formula, system, theory, remark, thermochemical threshold Eth(0 K) [eV]
gas-phase ion-pair formation e⁻ + TaCl3(OMe) → TaCl2(OMe)⁺ + Cl⁻ + e⁻, -, B2GP-PLYP-D3(BJ)//ωB97X-D3(BJ), not checked against measurements, 7.59
the gas-phase ion-pair formation e⁻ + GaMe(SiMe3) → GaMe⁺ + SiMe3⁻ + e⁻, -, CCSD(T)//ωB97X-D3(BJ), not checked against measurements, 8.18
gas-phase dissociative ionization e⁻ + SiCl3(dmae) → SiCl3 + dmae⁺ (rearranged) + 2 e⁻, dmae: 2-dimethylaminoethoxo, B2GP-PLYP-D3(BJ)//ωB97X-D3(BJ), not checked against measurements, 9.87
the gas-phase ion-pair formation e⁻ + CHBrI2 → CHI2⁺ + Br⁻ + e⁻, -, CCSD(T)//ωB97X-D3(BJ), not checked against measurements, 6.93
gas-phase dissociative ionization e⁻ + TaCl(OMe) → TaCl + OCH3⁺ (rearranged) + 2 e⁻, -, PBE0-D3(BJ)//ωB97X-D3(BJ), not checked against measurements; a ground state's spin is unsure, 12.72
gas-phase dissociative ionization e⁻ + Rh(allyl)2 → Rh(allyl) + allyl⁺ + 2 e⁻, -, B2GP-PLYP-D3(BJ)//ωB97X-D3(BJ), not checked against measurements, 10.53
the gas-phase ion-pair formation e⁻ + Hdmae → (CH3)2NCHCH2OH⁺ + H⁻ + e⁻, parent molecule: 2-dimethylaminoethanol, ωB97M-V//ωB97X-D3(BJ), not checked against measurements, 8.42
dissociative electron attachment to gas-phase RuO3 yielding O⁻ and RuO2, -, PBE0-D3(BJ)//ωB97X-D3(BJ), not checked against measurements, 2.80
gas-phase ion-pair formation e⁻ + RuCpH → RuH⁺ + Cp⁻ + e⁻, -, r2SCAN-D4//ωB97X-D3(BJ), not checked against measurements; a ground state's spin is unsure, 10.30
gas-phase dissociative ionization e⁻ + PH(NMe2) → P(NMe2) + H⁺ + 2 e⁻, -, CCSD(T)//ωB97X-D3(BJ), not checked against measurements; spin-contaminated, 16.72
"gas-phase dissociative ionization e⁻ + Fe(C4H6)(CO)2 → Fe(CO)2 + 1,3-C4H6⁺ + 2 e⁻", ligand: butadiene, r2SCAN-D4//ωB97X-D3(BJ), not checked against measurements; a ground state's spin is unsure, 11.25
the gas-phase dissociative ionization e⁻ + SeCl(NH2) → SeCl + NH2⁺ + 2 e⁻, -, PBE0-D3(BJ)//ωB97X-D3(BJ), not checked against measurements, 13.68
"dissociative electron ionisation of an isolated SnBr2 molecule giving neutral SnBr, Br⁺ and 2 outgoing electrons", -, r2SCAN-D4//ωB97X-D3(BJ), not checked against measurements, 15.23
gas-phase dissociative ionization e⁻ + NEtMe → MeN=CH2 + CH3⁺ + 2 e⁻, parent molecule: ethylmethylaminyl radical, r2SCAN-D4//ωB97X-D3(BJ), not checked against measurements, 11.21
dissociative electron attachment to gas-phase SiHF2 yielding F⁻ and SiHF, -, PBE0-D3(BJ)//ωB97X-D3(BJ), not checked against measurements, 2.01
dissociative electron attachment to gas-phase GeH2I2 yielding H⁻ and GeHI2, -, ωB97M-V//ωB97X-D3(BJ), not checked against measurements, 2.44
the gas-phase dissociative electron attachment e⁻ + MeNO2 → NO2 + CH3⁻, parent molecule: nitromethane, r2SCAN-D4//ωB97X-D3(BJ), not checked against measurements, 2.37
electron-impact ion-pair formation from gas-phase IF2 giving IF⁺ and F⁻, -, CCSD(T)//ωB97X-D3(BJ), not checked against measurements, 9.08
gas-phase ion-pair formation e⁻ + Ru(EtCp) → Ru⁺ + EtCp⁻ + e⁻, -, B2GP-PLYP-D3(BJ)//ωB97X-D3(BJ), not checked against measurements; an atom's spin-orbit lowering may be too small, 8.86
gas-phase dissociative ionization e⁻ + Rh(MeCp)2 → Rh(MeCp) + MeCp⁺ + 2 e⁻, -, PBE0-D3(BJ)//ωB97X-D3(BJ), not checked against measurements; a ground state's spin is unsure, 11.64
gas-phase dissociative electron attachment e⁻ + mmp → CH3OCH2C(O)CH3 + CH3⁻, parent molecule: 1-methoxy-2-methyl-2-propoxyl radical, ωB97M-V//ωB97X-D3(BJ), not checked against measurements, 0.18
"process e⁻ + Ir(SiH3)(CO)3 → Ir(CO)3⁻ + SiH3 (DEA, gas phase)", -, PBE0-D3(BJ)//ωB97X-D3(BJ), not checked against measurements, 0.49
electron-impact ion-pair formation from gas-phase MoBr2(CO)3 giving MoBr(CO)3⁺ and Br⁻, -, B2GP-PLYP-D3(BJ)//ωB97X-D3(BJ), not checked against measurements; a ground state's spin is unsure, 7.84
"dissociative electron ionisation of an isolated PtO(OH)2 molecule giving neutral Pt(OH)2, O⁺ and 2 outgoing electrons", -, r2SCAN-D4//ωB97X-D3(BJ), not checked against measurements; a ground state's spin is unsure, 17.17